Computed values

5-fold site on the ScF3(100) surface, reaction Sc(NMe3)2* + 3 F* → Sc vacancy + ScF3(NMe3)2(g) at a top Sc atom (originally bonded to 5 F), A = 1.62 nm² per surface cell by HSE06-D3(BJ)//r²SCAN+rVV10 (remark: not checked against measurements; a state may be metastable; includes a rearrangement of the surface; the vacancy's form may be peculiar to r2SCAN+rVV10) -> energy cost of releasing the etch product from the surface into the gas phase 3.78 eV
(111) surface of SrF2, reaction Sr(NH2)2* → Sr vacancy + Sr(NH2)2(g) at a top Sr atom (originally bonded to 7 F), A = 1.29 nm² per surface cell by HSE06-D3(BJ)//r²SCAN+rVV10 (remark: not checked against measurements) -> energy cost of releasing the etch product from the surface into the gas phase 6.07 eV
(10-14) surface of CoCl2, reaction Co(OH)2* → Co vacancy + Co(OH)2(g) at a top Co atom (originally bonded to 5 Cl), A = 1.49 nm² per surface cell by r²SCAN+rVV10 (remark: not checked against measurements; a structure isn't fully relaxed) -> energy cost of releasing the etch product from the surface into the gas phase 3.67 eV
fluorinated (110) face of rutile-phase SnO2 carrying 9.3 fluorine atoms per square nanometer, reaction Sn(DME)* + 4 F* → Sn vacancy + SnF4(DME)(g) (DME = 1,2-dimethoxyethane) at a top Sn atom (originally bonded to 5 O and 1 F), A = 1.29 nm² per surface cell by r²SCAN+rVV10 (remark: not checked against measurements; a state may be metastable; sensitive to the slab's thickness) -> energy cost of releasing the etch product from the surface into the gas phase 3.53 eV
fluorinated α-Al2O3(0001) with 15.3 F/nm², reaction Al(PEt3)2* + 3 F* → Al vacancy + AlF3(PEt3)2(g) at a top Al atom (originally bonded to 3 O and 3 F), A = 1.37 nm² per surface cell by RPBE//r²SCAN+rVV10 (remark: not checked against measurements; a state may be metastable) -> energy cost of releasing the etch product from the surface into the gas phase -0.60 eV
β-ZrF4 (-111) surface, reaction Zr(C2H5)3* + F* → Zr vacancy + ZrF(C2H5)3(g) at a top Zr atom (originally bonded to 6 F), A = 1.80 nm² per surface cell by rev-vdW-DF2//r²SCAN+rVV10 (remark: not checked against measurements) -> energy cost of releasing the etch product from the surface into the gas phase 1.25 eV
surface-fluorinated monoclinic ZrO2(-111) (F coverage: 18.0 atoms/nm²), reaction Zr(OCH3)2* + 2 F* → Zr vacancy + ZrF2(OCH3)2(g) at a top Zr atom (originally bonded to 6 F; already out on the surface, 6.4 Å from its lattice site), restructured surface, 1.33 nm² supercell by ωB97M-V//r²SCAN+rVV10 (remark: not checked against measurements; includes a rearrangement of the surface; the surface has many rebuilt forms, and lower ones may exist; the surface is metastable, as it has a lower form) -> energy cost of releasing the etch product from the surface into the gas phase 3.39 eV
5-fold site on the CrF3(01-12) surface, reaction Cr(acac)3* → Cr vacancy + Cr(acac)3(g) at a top Cr atom (originally bonded to 5 F), A = 1.27 nm² per surface cell by HSE06-D3(BJ)//r²SCAN+rVV10 (remark: not checked against measurements; a state may be metastable; crowded by its periodic images; includes a rearrangement of the surface) -> energy cost of releasing the etch product from the surface into the gas phase 3.31 eV
(111) surface of CdF2, reaction CdCl2* → Cd vacancy + CdCl2(g) at a top Cd atom (originally bonded to 7 F), A = 1.50 nm² per surface cell by ωB97M-V//r²SCAN+rVV10 (remark: not checked against measurements) -> energy cost of releasing the etch product from the surface into the gas phase 4.47 eV
β-ZrF4(100) with one added ZrF4 unit, reaction Zr(N2H4)2* + 4 F* → ZrF4(N2H4)2(g) at the added Zr atom (originally bonded to 6 F), 1.54 nm² cell by ωB97M-V//r²SCAN+rVV10 (remark: not checked against measurements; a state may be metastable) -> energy cost of releasing the etch product from the surface into the gas phase 3.50 eV
(110) surface of CuCl, reaction Cu(OCH3)* → Cu vacancy + Cu(OCH3)(g) at a top Cu atom (originally bonded to 3 Cl), A = 1.60 nm² per surface cell by ωB97M-V//r²SCAN+rVV10 (remark: not checked against measurements; the whole slab distorted, so it may not be the real surface) -> energy cost of releasing the etch product from the surface into the gas phase 3.16 eV
(100) surface of LiF, reaction Li(en)* + F* → Li vacancy + LiF(en)(g) (en = ethylenediamine) at a top Li atom (originally bonded to 5 F), A = 1.18 nm² per surface cell by rev-vdW-DF2//r²SCAN+rVV10 (remark: not checked against measurements) -> energy cost of releasing the etch product from the surface into the gas phase 3.11 eV